Simulation summary

- intermetallic Zr2Fe3Al [P6_3/mmc]: DFT (r2SCAN) 4d orbital population per Zr atom (occupied states) 3.2, zirconium 4d band centre (filled states only, Fermi level at zero) -2.06 eV, 3d orbital population per Fe atom (occupied states) 6.8, iron 3d band centre (filled states only, Fermi level at zero) -2.36 eV, 3p orbital population per Al atom (occupied states) 2.6, aluminum 3p band centre (filled states only, Fermi level at zero) -2.84 eV
- barium gadolinium tantalum oxide (Ba2GdTaO6) [C2/m]: DFT (r2SCAN) 5p orbital population per Ba atom (occupied states) 5.9, occupied Ba 5p band center relative to the valence band maximum -10.78 eV, 5d orbital population per Gd atom (occupied states) 1.3, occupied Gd 5d band center relative to the valence band maximum -2.44 eV, 4f orbital population per Gd atom (occupied states) 7.1, occupied Gd 4f band center relative to the valence band maximum -1.81 eV
- intermetallic Sc6PdGa5 [Cmmm]: DFT (r2SCAN) 3d orbital population per Sc atom (occupied states) 1.9, scandium 3d band centre (filled states only, Fermi level at zero) -2.08 eV, 4d orbital population per Pd atom (occupied states) 9.2, palladium 4d band centre (filled states only, Fermi level at zero) -3.55 eV, 4s orbital population per Ga atom (occupied states) 1.2, gallium 4s band centre (filled states only, Fermi level at zero) -6.75 eV
- palladium gold antimonide Pd4Au3Sb2 [C2/m]: DFT (r2SCAN) 4d orbital population per Pd atom (occupied states) 9.4, palladium 4d band centre (filled states only, Fermi level at zero) -2.93 eV, 5d orbital population per Au atom (occupied states) 9.7, gold 5d band centre (filled states only, Fermi level at zero) -4.47 eV, 5s orbital population per Sb atom (occupied states) 1.7, antimony 5s band centre (filled states only, Fermi level at zero) -9.83 eV
- intermetallic Ba4Pt2Bi5 [P2/m]: r²SCAN+rVV10 6p orbital population per Bi atom (occupied states) 3.9, bismuth 6p band centre (filled states only, Fermi level at zero) -2.19 eV
- lithium chromium vanadium oxide Li4Cr3VO8 [P2/m]: r²SCAN+U 3d orbital population per Cr atom (occupied states) 4.1, occupied Cr 3d band center relative to the valence band maximum -2.98 eV, 3d orbital population per V atom (occupied states) 3.2, occupied V 3d band center relative to the valence band maximum -2.37 eV, 2p orbital population per O atom (occupied states) 5.1, occupied O 2p band center relative to the valence band maximum -4.25 eV
- Y2AgGa2 [C2/m]: DFT (r2SCAN) 4d orbital population per Y atom (occupied states) 1.9, yttrium 4d band centre (filled states only, Fermi level at zero) -1.91 eV, 4d orbital population per Ag atom (occupied states) 9.7, silver 4d band centre (filled states only, Fermi level at zero) -5.31 eV, 4s orbital population per Ga atom (occupied states) 1.2, gallium 4s band centre (filled states only, Fermi level at zero) -6.41 eV
- intermetallic ZrNiPdAl5 [I4mm]: DFT (r2SCAN) 3p orbital population per Al atom (occupied states) 2.2, aluminum 3p band centre (filled states only, Fermi level at zero) -3.93 eV
- Nb3Mo13 [Pm-3m]: DFT (r2SCAN) 4d orbital population per Nb atom (occupied states) 4.2, niobium 4d band centre (filled states only, Fermi level at zero) -2.54 eV, 4d orbital population per Mo atom (occupied states) 5.2, molybdenum 4d band centre (filled states only, Fermi level at zero) -2.65 eV
- ytterbium gallium carbide Yb3GaC [Pm-3m]: DFT (r2SCAN) 5d orbital population per Yb atom (occupied states) 1.7, 4f orbital population per Yb atom (occupied states) 13.5, ytterbium 4f band centre (filled states only, Fermi level at zero) -0.70 eV, 4s orbital population per Ga atom (occupied states) 1.0, gallium 4s band centre (filled states only, Fermi level at zero) -5.68 eV, 4p orbital population per Ga atom (occupied states) 2.2
- lanthanum hafnium fluoride LaHfF7 [P2_1]: DFT (r2SCAN) 5d orbital population per La atom (occupied states) 0.8, occupied La 5d band center relative to the valence band maximum -2.02 eV, 4f orbital population per La atom (occupied states) 0.2, occupied La 4f band center relative to the valence band maximum -1.26 eV, 5d orbital population per Hf atom (occupied states) 1.4, occupied Hf 5d band center relative to the valence band maximum -2.52 eV
- intermetallic Li4AgGaAl2 [P-4m2]: DFT (r2SCAN) 3p orbital population per Al atom (occupied states) 2.7, aluminum 3p band centre (filled states only, Fermi level at zero) -2.43 eV